Compound, Space group, System, Theory, Result
ZnGaON, Pmc21, -, HSE06, calculated band gap 1.79 eV
Y₂Pt₄Ga₃ intermetallic, "Cmce, no. 64", (150) slab, r2SCAN, work function 3.87 eV
yttrium scandium nitride YSc₅N₆, "C2/m, no. 12", -, r2SCAN, shear modulus 156 GPa; Young's modulus 373 GPa
NbB3, C2/c, dilute Ge solute, r2SCAN, heat of solution of Ge 3.03 eV; heat of solution of Ge at saturation 3.10 eV; change of volume by one atom of Ge 2.8 Å³
orthorhombic SrCuO₂, -, -, r2SCAN+U, shear modulus 48 GPa; Young's modulus 125 GPa
neodymium telluride Nd₃Te₂, "Pnma, no. 62", (001) slab, r2SCAN, surface energy 0.70 J/m2
NiO2, Pa-3, -, r2SCAN, density 5.62 g/cm³; cohesive energy 4.18 eV/atom
strontium arsenide SrAs₂, "P2₁/m, no. 11", -, r2SCANh, volume 25.9 Å³/atom